Calculated properties

Crystal & System & Theory & Remark & Result \\
\hline
Si(110), with one H on each top Si atom & etch step (*Si)(*SiH)SiCl2 + HCl(g) → (*Si)SiCl3 + *SiH2 (HCl breaking the Si-Si chain bond; once the site has reacted with 1 HCl), 1.25 nm² cell & transition-state theory on HSE06-D3(BJ)//r²SCAN+rVV10 with a ωB97M-V cluster correction & r2SCAN+rVV10 missed its lab check on barriers & log₁₀ of the surface reaction rate constant k (s⁻¹) from the adsorbed state at 25 °C -19.8; log₁₀ of the surface reaction rate constant k (s⁻¹) from the adsorbed state at 250 °C -6.3 \\
(101)-oriented alpha-cristobalite SiO2 with a silanol number of 4.9 OH/nm2 (all single silanols) & reaction O-H* + SiCl4 + MeNH2 → O-SiCl3* + MeNH2·HCl (first ligand exchange), 1.63 nm² cell & transition-state theory on rev-vdW-DF2//r²SCAN+rVV10 & r2SCAN+rVV10 missed its lab check on barriers & log10 k for the surface reaction of the adsorbed reactant (k in s⁻¹, 100 °C) 5.8; log10 k for the surface reaction of the adsorbed reactant (k in s⁻¹, 200 °C) 6.9; log10 k for the surface reaction of the adsorbed reactant (k in s⁻¹, 300 °C) 7.7; log10 k for the surface reaction of the adsorbed reactant (k in s⁻¹, 400 °C) 8.2 \\
β-Si3N4(0001) with 6.0 NH2 and 6.0 NH per nm² & etch step (*N)2(*NH)Si(OH) + HCl(g) → (*N)2(*NH)SiCl + H2O(g) (HCl replacing OH), 1.50 nm² cell & transition-state theory on rev-vdW-DF2//r²SCAN+rVV10 & r2SCAN+rVV10 missed its lab check on barriers; a higher saddle may lie on the way; a proton is already shared or passed in the adsorbed state & log₁₀ of the surface reaction rate constant k (s⁻¹) from the adsorbed state at 25 °C -24.6; log₁₀ of the surface reaction rate constant k (s⁻¹) from the adsorbed state at 250 °C -8.3; log₁₀ of the surface reaction rate constant k (s⁻¹) from the adsorbed state at 600 °C 0.4 \\
otherwise hydrogen-terminated Ge(110) surface & reaction I* + H* → HI(g) (recombinative desorption) at two bonded surface atoms (Ge-I and Ge-H), 1.36 nm² cell & transition-state theory on HSE06-D3(BJ)//r²SCAN+rVV10 with a ωB97M-V cluster correction & r2SCAN+rVV10 missed its lab check on barriers; the products lie above the transition state & log10 of the rate constant in s⁻¹ at 300 °C -4.8; log10 of the rate constant in s⁻¹ at 400 °C -2.1; log10 of the rate constant in s⁻¹ at 500 °C -0.1 \\
clean GaAs(001)-β2(2×4) & reaction Sb(CH3)3(g) → Sb(CH3)2* + CH3* (dissociative adsorption) at the two atoms of one dimer (bare As and bare As), the dimer is a top one, 2.55 nm² cell & transition-state theory on rev-vdW-DF2//r²SCAN+rVV10 & r2SCAN+rVV10 missed its lab check on barriers; a higher saddle may lie on the way; the adsorbed state is at another site & log10 k (s⁻¹) for barrier crossing from the adsorbed state, 400 °C -7.4; log10 k (s⁻¹) for barrier crossing from the adsorbed state, 550 °C -3.7; log10 k (s⁻¹) for barrier crossing from the adsorbed state, 700 °C -1.1 \\
hydroxylated α-Al2O3 (0001) with a bridging OH density of 15.3 nm⁻² & reaction O-H* + O-Y(OH)2* → (O)2Y(OH)* + H2O (condensation; following O-H* + YCp3 → O-Y(C5H5)2* + CpH and then O-Y(C5H5)2* + H2O → O-Y(C5H5)(OH)* + CpH and then O-Y(C5H5)(OH)* + H2O → O-Y(OH)2* + CpH; the grafted Y is bonded to one O and two OH of the surface), 1.37 nm² cell & transition-state theory on rev-vdW-DF2//r²SCAN+rVV10 & not checked against measurements; the products lie above the transition state & log₁₀(k/s⁻¹) for barrier crossing at 100 °C 5.0; log₁₀(k/s⁻¹) for barrier crossing at 200 °C 6.6; log₁₀(k/s⁻¹) for barrier crossing at 300 °C 7.6; log₁₀(k/s⁻¹) for barrier crossing at 400 °C 8.3 \\